| crystal | symmetry | functional | result |
|---|---|---|---|
| Fr2AgInBr6 | Fm-3m | r2SCAN+rVV10 | In–Br nearest-neighbor distance 2.69 Å; Ag–Br nearest-neighbor distance 2.81 Å; Fr–Br nearest-neighbor distance 3.89 Å |
| Sr3LaFe2Ta2O12 | P1 | r2SCAN+U | Ta–O nearest-neighbor distance 1.93 Å; Fe–O nearest-neighbor distance 2.02 Å; La–O nearest-neighbor distance 2.42 Å; Sr–O nearest-neighbor distance 2.50 Å |
| In7GaBi4 | C2/m | r2SCAN+rVV10 | In–Ga nearest-neighbor distance 2.76 Å; In–Bi nearest-neighbor distance 3.05 Å; distance between nearest indium atoms 3.06 Å |
| TaPd5Al4 | P4/mmm | r²SCAN | Pd–Al nearest-neighbor distance 2.60 Å; Ta–Pd nearest-neighbor distance 2.87 Å |
| Cu2FeAl | P4/mmm | r²SCAN | distance between nearest copper atoms 2.56 Å; Fe–Al nearest-neighbor distance 2.56 Å |
| Ta2CrB6 | P6/mmm | r²SCAN | distance between nearest boron atoms 1.77 Å; Cr–B nearest-neighbor distance 2.33 Å; Ta–B nearest-neighbor distance 2.41 Å |
| BaSrAu2Ga2 | P-3m1 | r²SCAN | Au–Ga nearest-neighbor distance 2.63 Å; Sr–Au nearest-neighbor distance 3.35 Å; Ba–Ga nearest-neighbor distance 3.54 Å |
| BaFe4Ti2O11 | C2/c | r2SCAN+U | Ti–O nearest-neighbor distance 1.82 Å; Fe–O nearest-neighbor distance 1.91 Å; Ba–O nearest-neighbor distance 2.79 Å |